Compound & System & Functional & Remark & Result \\
\hline
the reaction CoCl* → Co* + Cl* on Al/Co-terminated CoAl(110) & - & rev-vdW-DF2 & this method missed its lab check; the program warned about an electronic state & E_a from the adsorbed reactant 0.44 eV \\
surface reaction Al(N(CH3)2)2F(ads) → Al(N(CH3)2)F(ads) + N(CH3)2(ads) on IrAl(110) with mixed Al/Ir termination & - & rev-vdW-DF2 & this method missed its lab check & E_a from the adsorbed reactant 0.85 eV; TS energy vs. gas-phase reactant -2.13 eV \\
reaction Rh(hfac)(CO)2* → Rh(hfac)(CO)* + CO* on Rh(111) & hfac: hexafluoroacetylacetonate & RPBE//rev-vdW-DF2 & - & E_a from the adsorbed reactant 0.27 eV; TS energy vs. gas-phase reactant -0.14 eV \\
the reaction Ru(C6H6)(chd)* → Ru(chd)* + C6H6* on Ru/Si-terminated CsCl-type RuSi(110) & chd: 1,3-cyclohexadiene & r2SCAN+rVV10//rev-vdW-DF2 & the same calculation in rev-vdW-DF2 missed its lab check; only an estimate, as no saddle converged & E_a from the adsorbed reactant 2.23 eV; TS energy vs. gas-phase reactant 1.24 eV \\
I–Si bond cleavage in adsorbed SiI, leaving I* and Si*, on tetragonal MoSi2(112) with Si termination & - & rev-vdW-DF2 & this method missed its lab check; the surface itself rearranges & E_a from the adsorbed reactant 0.07 eV \\
reaction dmap* → CH3N(CH3)CH2C(CH3)O* + H* on Si-terminated NiSi2(111) & dmap: 1-dimethylamino-2-propoxide & rev-vdW-DF2 & this method missed its lab check; the barrier may be too low, as DFT didn't follow the whole path & E_a from the adsorbed reactant 1.60 eV \\
*MoOI4 → *MoOI3 + *I over Mo(321) & - & RPBE//rev-vdW-DF2 & - & E_a from the adsorbed reactant 0.21 eV; TS energy vs. gas-phase reactant -5.64 eV \\
Ti(NH)* dissociation to TiN* + H* on TiN(100) (N/Ti termination) & - & optB88-vdW//rev-vdW-DF2 & the same calculation in rev-vdW-DF2 missed its lab check; the barrier may be too low, as DFT didn't follow the whole path & E_a from the adsorbed reactant 0.77 eV \\
SiBr2CH3(ads) → CH3(ads) + SiBr2(ads) on C49-TiSi2(021) (Si termination, a < c < b) & - & optB88-vdW//rev-vdW-DF2 & the same calculation in rev-vdW-DF2 missed its lab check; a lower path, on which other bonds change too, may exist & E_a from the adsorbed reactant 1.70 eV \\
reaction (Cp)* → CHCHCHCHCH* on Ni/Si-terminated NiSi(111) & - & optB88-vdW//rev-vdW-DF2 & the same calculation in rev-vdW-DF2 missed its lab check & E_a from the adsorbed reactant 1.65 eV \\
*SiF3CH3 → *SiF2CH3 + *F over Ru(0001) & - & rev-vdW-DF2 & this method missed its lab check; DFT didn't follow the whole path & E_a from the adsorbed reactant 0.43 eV; TS energy vs. gas-phase reactant 0.13 eV \\
hydrogen transfer from adsorbed BH2N(C(CH3)(NCH3))(CH3) to the Co(0001) surface leaving adsorbed BHN(C(CH3)(NCH3))(CH3) & - & rev-vdW-DF2 & this method missed its lab check & E_a from the adsorbed reactant 0.28 eV; TS energy vs. gas-phase reactant -2.11 eV \\
scission of surface-bound WO(C2H4)F3 into surface-bound WOF3 and C2H4 on W(110) & - & RPBE//rev-vdW-DF2 & - & E_a from the adsorbed reactant 0.42 eV \\
dissociation of adsorbed Ti(C2H5)Br3 into adsorbed Ti(C2H4)Br3 and an adsorbed H atom on Al-terminated γ-TiAl(110) & - & r2SCAN+rVV10//rev-vdW-DF2 & the same calculation in rev-vdW-DF2 missed its lab check; the slab's lower magnetic state isn't used; further bonds break past the saddle & E_a from the adsorbed reactant 0.97 eV \\
elementary step Ta(NH2)(HI)(ad) → Ta(NH2)(ad) + HI(ad) on ε-TaN(10-11) terminated by N atoms & - & rev-vdW-DF2 & this method missed its lab check & E_a from the adsorbed reactant 0.36 eV \\
ring-opening step cyclo[CCHCHCHCH]* -> CHCHCHCHC* on the Ir(211) surface & - & optB88-vdW//rev-vdW-DF2 & the same calculation in rev-vdW-DF2 missed its lab check & E_a from the adsorbed reactant 1.13 eV \\
reaction Al(iPr-amd)* → Al* + iPr-amd* on Al/Ni-terminated NiAl(110) & iPr-amd: N,N'-diisopropylacetamidinate & RPBE//rev-vdW-DF2 & - & E_a from the adsorbed reactant 3.01 eV \\
decomposition of adsorbed NiO(acac) to adsorbed Ni(acac) and an adsorbed O atom on Ni(111) & acac: acetylacetonate & rev-vdW-DF2 & this method missed its lab check & E_a from the adsorbed reactant 0.34 eV \\
SiFCH3(a) → SiCH3(a) + F(a) on the Si-terminated (10-12) face of TaSi2 & - & optB88-vdW//rev-vdW-DF2 & the same calculation in rev-vdW-DF2 missed its lab check; the surface itself rearranges & E_a from the adsorbed reactant 0.25 eV \\
reaction CH3CNC* → CH3C* + CN* on Ni-terminated δ-Ni2Si(100) (axes b < a < c) & - & RPBE//rev-vdW-DF2 & - & E_a from the adsorbed reactant 0.74 eV \\
dissociation of adsorbed AlH2(CH3CH(CH3)O) into adsorbed AlH2 and adsorbed CH3CH(CH3)O on Al-terminated Al3Ti(110) & - & RPBE//rev-vdW-DF2 & - & E_a from the adsorbed reactant 0.53 eV; TS energy vs. gas-phase reactant -1.04 eV \\
cleavage of hydrogen from surface-bound AlH3I, with AlH2I and H both staying adsorbed, on θ-CuAl2(001) terminated by aluminum & - & rev-vdW-DF2 & this method missed its lab check & E_a from the adsorbed reactant 0.65 eV \\
the reaction CNH2* → CNH* + H* on Si-terminated HfSi(210) (axes b < c < a) & - & optB88-vdW//rev-vdW-DF2 & the same calculation in rev-vdW-DF2 missed its lab check & E_a from the adsorbed reactant 1.20 eV \\
CH3C(CH2)NH2(a) → CH2C(CH2)NH2(a) + H(a) on the Si-terminated (111) face of CoSi2 & - & r2SCAN+rVV10//rev-vdW-DF2 & the same calculation in rev-vdW-DF2 missed its lab check & E_a from the adsorbed reactant 0.82 eV; TS energy vs. gas-phase reactant -0.59 eV \\